DFT results

Compound  Space group  Case  Functional  Remark  Result
monoclinic CuAlSTe  Cc, #9  -  r2SCAN meta-GGA  -  Debye temperature from elastic constants 311.2 K
CaAg2Ga2  P4/nmm  (100) surface, 6.4 Å film  WC  doubtful  DOS near EF (about ±0.2 eV) 0.441 states/eV per atom
triclinic In2AlPAs2  P1, #1  neutral indium vacancy (site 4 of 4), 24-atom cell, from the pure elements  MACE-MPA-0 (machine-learned potential)  -  ΔEf 2.73 eV
monoclinic Ni2Cu3Al5  Cm, #8  -  r2SCAN meta-GGA  -  formation energy -0.39 eV/atom
orthorhombic dicopper trioxide  Cmmm, #65  neutral native copper interstitial, 30-atom cell, Cu-rich  r2SCAN meta-GGA  -  ΔEf 0.24 eV
MoPt4  I4/m  (100) surface, 6.2 Å film  GAM  -  WF 5.04 eV
BaPbMgN6Ge6O6  R3  -  r2SCAN meta-GGA  -  direction-averaged hole mass mh (harmonic mean) 2.360 m₀; mixing energy relative to Ba2MgN6Ge6O6 and Pb2MgN6Ge6O6 in the R-3 structure 2.990 meV/atom
monoclinic AgInTeSe  P21, #4  -  MACE-MPA-0 (machine-learned potential)  -  K0 36 GPa
Mg3ZnO4  Imm2  Ga substituting for Zn, 1 in 4  DFT (PBEsol)  -  calculated width of the largest electronic gap close to EF 1.981 eV; calculated E_LUMO − E_HOMO 0.000 eV
monoclinic Cd4Hg4S5Te3  Pm, #6  antimony atom occupying a cadmium lattice site (site 1 of 4), 1 in 8  r2SCAN meta-GGA  -  a-axis length 7.651 Å; lattice constant b 4.391 Å; c-axis length 14.29 Å; average bond length at the dopant site (4 nearest neighbors) 2.774 Å; ΔV_atom/V_atom 1.456 %
trigonal Mn2Rh3Sb  P-3m1, #164  -  DFT (PBEsol)  without LO-TO splitting  highest optical phonon frequency at Γ 227 cm⁻¹
InB3N4  P3m1  (11-20) surface, 4.1 Å film  r2SCAN meta-GGA  -  electron affinity χ 4.50 eV
tetragonal Ti5Fe4Rh(110)  P4/mmm, #123  6.2 Å film  r2SCAN meta-GGA  doubtful  net spin moment 0.28 μB per atom
orthorhombic YAgSi  Pnma, #62  -  v2-sregTM  -  DOS near EF (about ±0.4 eV) 0.243 states/eV per atom
monoclinic Fe3Pt4Ni2(100)  C2/m, #12  3.9 Å film  r2SCAN meta-GGA  -  mean distance to the closest neighbouring atom 2.471 Å; height difference between the highest and lowest nuclei in the film 2.583 Å; smallest interatomic separation 2.333 Å
rhombohedral Ge2O3  R-3, #148  -  GW (G0W0@PBEsol)  -  calculated energy band gap 4.18 eV
Ca2Pt3InAl4  P-4m2  Y substituting for Ca, 12.5% Y  DFT (PBEsol)  -  DOS near EF (about ±0.4 eV) 0.477 states/eV per atom
orthorhombic Zr2TiRh3  Immm, #71  neutral native rhodium interstitial, 36-atom cell  r2SCAN meta-GGA  -  largest host-atom relaxation distance 0.520 Å
orthorhombic Sc3Cu4Ge4  Immm, #71  -  r2SCAN+SOC  -  DOS near EF (about ±0.4 eV) 0.240 states/eV per atom
tetragonal Ti2VMo5  I4/mmm, #139  niobium atom occupying a vanadium lattice site, 1 in 4  r2SCAN meta-GGA  -  substitutional energy -0.10 eV
rhombohedral Pt2PdNi4(11-20)  R3m, #160  5.3 Å film  DFT (PBEsol)  -  DOS near EF (about ±0.2 eV) 1.889 states/eV per atom; spin polarisation near the Fermi level -66.28 %; maximum local spin moment 0.951 Bohr magnetons
Zr2Sn2S7Se  Pm  sheet, 1 layer  vdW-DF2  doubtful  electron affinity χ 6.43 eV
tetragonal ScTiRh  P4/nmm, #129  gold atom occupying a rhodium lattice site, 1 in 8  BEEF-vdW  -  DOS near EF (about ±0.4 eV) 1.089 states/eV per atom
orthorhombic NiAgIn2(010)  Imm2, #44  8.6 Å film  r2SCAN meta-GGA  doubtful: the cells may differ in a second way, such as a distortion that only some of them made, so their differences needn't come from the stated change  surface energy γ 0.94 J m⁻²